vacant O site near the boundary between non-crystalline Al2O3 and non-crystalline InGa3Zn2O8 (distance to interface 2 = 3.9 Å, in a-InGa3Zn2O8, nearest neighbors 2 × Ga, 1 × Zn) was studied in r2SCAN meta-GGA (remark: one site in one model; shallow levels aren't counted; a lower structure may be missing), where its stable charge with the Fermi level at the VBM of amorphous InGa3Zn2O8 equals 2 e and its stable charge with the Fermi level at the CBM of amorphous InGa3Zn2O8 equals 0.00 e.
Within TASK, an O vacancy with added H near the interface of amorphous HfO2 on amorphous InGa3Zn2O8 (5.8 Å into the amorphous HfO2 from interface 1) (remark: one site in one model; shallow levels aren't counted; the passivant doesn't stay bonded at the defect) is found to have a stable charge with the Fermi level at the VBM of amorphous InGa3Zn2O8 of 3 e and a stable charge with the Fermi level at the CBM of amorphous InGa3Zn2O8 of 1 e.